At the hybrid DFT (HSE06) level, Na2CdSiS2Se2 (Fmm2) (remark: doubtful) shows a harmonic mean of the directional hole effective masses of 0.973 m₀. At the DFT (r2SCAN) level, Ga4AlP3As2 (R3m) shows a harmonic mean of the directional hole effective masses of 0.208 m₀. At the DFT-PBEsol level, SnIn₂CdO₆ (R3, no. 146) shows a harmonic mean of the directional hole effective masses of 1.931 m₀, a G_VRH of 55.18 GPa, an E_Hill of 148.2 GPa, an elastic stiffness constant C11 of 266.5 GPa and an elastic stiffness constant C12 of 147.2 GPa. According to DFT (r2SCAN), ZnCdMgS₃ (R3m, no. 160) has a harmonic mean of the directional hole effective masses of 0.550 m₀. According to r2SCAN+D3(BJ), HfAg₂Cl₆ (P-31m, no. 162) (remark: doubtful) has a harmonic mean of the directional hole effective masses of 1.916 m₀. At the DFT-PBEsol level, SnSrSe₂ (Cm, no. 8) (remark: doubtful: the gap is so narrow that the bands may be inverted) shows a harmonic mean of the directional hole effective masses of 0.114 m₀. At the AM05 level, LiTiPdAl (F-43m) shows a harmonic mean of the directional hole effective masses of 1.162 m₀. At the optB88-vdW level, ordered HfRhAs₀.₅P₀.₅ (P-4m2, no. 115) shows a harmonic mean of the directional hole effective masses of 0.235 m₀, a G_VRH of 53.86 GPa, an E_Hill of 145.0 GPa, an elastic stiffness constant C11 of 237.1 GPa and an elastic stiffness constant C12 of 102.4 GPa.